DFT results

crystal	case	theory	remark	⟨d⟩ of the stretching bonds [Å]	Cartesian force constant of the bonded pair projected onto the bond axis [eV/Å²]
α-cristobalite SiO2(101) surface with 4.9 single silanol groups per nm²	band of the Si-O stretch of OH bonded to Hf and Si (one mode per cell) at the reacting site after the step O-HfBr3* + H2S → O-HfBr2(SH)* + HBr (earlier: HfBr4 binds at O-H and loses Br as HBr), 1.6 nm² supercell	r²SCAN+rVV10	the product may have lower forms	1.678	18.3